acac adsorbed on Rh(100), acac: acetylacetonate by rev-vdW-DF2 (remark: this method missed its lab check) => formation energy (against CH4(g), H2O(g) and H2(g)) 3.72 eV